Calculations on OsRuRe₂ [Imm2, no. 44] with r²SCAN yield a ΔHf of -0.09 eV atom⁻¹.
With PBE, we obtain for CsTaWO6 [Imma] a ΔHf of -2.51 eV atom⁻¹.